According to r2SCAN, an In atom (bonded to 6 O; 3.21 Å from the defect) at an O vacancy holding two H (charge +2; as one H on metal and a hydroxyl; the missing O was bonded to 1 In, 1 Ga and 2 Zn; nearest metals Ga at 1.8 Å, In at 2.1 Å, Zn at 2.4 Å, Zn at 2.5 Å and In at 3.5 Å) in melt-quenched amorphous InGaZnO<sub>4</sub> (quench rate 270 K/ps) (remark: such values missed their lab check, which had only other elements; a learned potential made the glass) has a quadrupole coupling C_Q of ¹¹⁵In of -196 MHz and a field-gradient asymmetry η of 0.82.